DFT results

Compound; System; Method; Remark; Result
Re diffusion along the coincidence interface of Mo(001) with TiN(001); commensurate 8:9 interface supercell, rotated 45°, TiN strained -0.7%/-0.7%; RPBE; "the same calculation in r2SCAN missed its lab check; an idealized interface"; "energy of the substitutional Re above the most stable state of Re there 0.00 eV; energy of the pair of substitutional Re and a vacancy on Mo sites above the most stable state of Re there 0.70 eV; energy of the Re interstitial or interstitialcy above the most stable state of Re there 1.83 eV"
Re diffusion along the (10-12)[1-210] symmetric tilt grain boundary in hcp Ru; -; RPBE; the same calculation in r2SCAN missed its lab check; "energy of the substitutional Re above the most stable state of Re there 0.00 eV; energy of the pair of substitutional Re and a vacancy on Ru sites above the most stable state of Re there 1.49 eV"